formula  case  theory  remark  result
bond scission of adsorbed SiH₂Br₂ that gives SiH₂Br* and Br* on molybdenum (321)  -  RPBE//rev-vdW-DF2  it probably has a faster way to split; the saddle is mainly another motion than the bond's breaking; further bonds break past the saddle  activation barrier from the adsorbed reactant 0.06 eV; energy of the transition state relative to the gas-phase reactant 0.03 eV
ligand dissociation step on Rh(211) (BH₂OC(CF₃)(CHC(CF₃)(O))* → hfac* + BH₂*)  hfac: hexafluoroacetylacetonate  RPBE//rev-vdW-DF2  a lower, chelated state may have been missed  activation barrier from the adsorbed reactant 0.93 eV
SiH₃Cl* → SiH₂Cl* + H* step on IrSi(011) with Si termination, axes b < a < c, and 10.2 F per nm² preadsorbed  1.57 nm² of surface per periodic cell  RPBE//rev-vdW-DF2  the surface itself rearranges; the layer rearranges into a lower form than its reference; an adsorbed state may be short-lived; it may split as it lands; the layer has a lower arrangement that the search missed; the saddle has no imaginary mode on a rigid slab; counts from the reactant's rearranged layer; the top may be too high, as its layer is in a higher form than the reactant's; the search may have missed a lower arrangement of the layer; may include a further rebuilding of the surface; DFT didn't follow the whole path; the reactant is unbound in this method, so this means little  activation barrier from the adsorbed reactant 0.43 eV
elementary step SiH₃Cl* → SiH₂Cl* + H* on NiSi(111) (Ni/Si termination, CH₂CHCH₂ precoverage 1.7 nm⁻²)  1.16 nm² of surface per periodic cell  optB88-vdW//rev-vdW-DF2  the same calculation in rev-vdW-DF2 missed its lab check on clean surfaces' barriers; the barrier may be too low, as DFT didn't follow the whole path  activation barrier from the adsorbed reactant 0.01 eV; reverse activation barrier from the separately adsorbed products 1.25 eV; energy of the transition state relative to the gas-phase reactant -0.43 eV
bond scission of adsorbed H₂O₂ that gives OOH* and H* on platinum (111)  -  rev-vdW-DF2  this method missed its lab check  activation barrier from the adsorbed reactant 0.54 eV; energy of the transition state relative to the gas-phase reactant 0.04 eV
the reaction CCCC* → 2 C2* on Sc/Si-terminated ScSi(010) (axes c < a < b)  -  r2SCAN+rVV10//rev-vdW-DF2  the same calculation in rev-vdW-DF2 missed its lab check  activation barrier from the adsorbed reactant 0.70 eV
reaction Ru(Me-amd)2(CO)2* → Ru(CH3NC(CH3)NCH2)(Me-amd)(CO)2* + H* on Ru(10-15) precovered with 11.8 H per nm²  1.69 nm² cell, Me-amd: N,N'-dimethylacetamidinate  rev-vdW-DF2  this method missed its lab check on clean surfaces' barriers; an adsorbed state may be short-lived  activation barrier from the adsorbed reactant 0.95 eV
reaction Ir(MeCp)(chd)* → Ir(cyclo[C(CH2)CHCHCHCH])(chd)* + H* on Ir(211)  chd: 1,3-cyclohexadiene  RPBE//rev-vdW-DF2  an adsorbate's ring lies on the surface, and has nearly left its metal  activation barrier from the adsorbed reactant 1.50 eV